DFT results

Compound, Method, Remark, Schottky barrier height for electrons [eV], Schottky barrier height for holes [eV]
monolayer WSSe (S side down) on Pb(111), r²SCAN+rVV10 with HSE06 band edges, "this method failed a lab check: a barrier's change between two contacts, against spectra", 0.324, 1.61
P63/mmc Re(0001) on I41/amd CaCrO4(100), r²SCAN+rVV10 with HSE06 band edges, this method failed a lab check: a barrier's change between two metals on one substrate, 0.188, 3.37
MgCu2-type YNi2(111) contact on tetragonal CdZnTe2(100) [zincblende (110)], r²SCAN+rVV10 with HSE06 band edges, this method failed a lab check: a barrier's change between two metals on one substrate, 0.780, 0.749
cubic LuMg(100) contact on rhombohedral Ga2O3(01-12), r²SCAN+rVV10 with HSE06 band edges, this method failed a lab check: a barrier's change between two metals on one substrate, 0.100, 4.53